First-principles data

In4AlGaAs2Sb4 (C222)
functional: HSE06
remark: doubtful: it includes the strain energy of another functional's geometry
energy of mixing from In2AlAsSb2 and In2GaAsSb2 in the F222 structure: -0.213 meV/atom